[HSE03] Si₇C (Pmm2), -2.4% uniaxial strain along [100]: volume = 16.9 Å³ per atom
[PET-MAD-S 1.6 (machine-learned potential)] GaAl₂B₂N₅ (Cm): volume = 8.6 Å³ per atom
[PET-OMAD-S+D3(BJ) (machine-learned potential)] 2H-SnS₂, -3% uniaxial strain along [1-100]: volume = 20.8 Å³ per atom
[WC] TiAuIn (F-43m), +1% biaxial strain in the (001) plane: volume = 20.7 Å³ per atom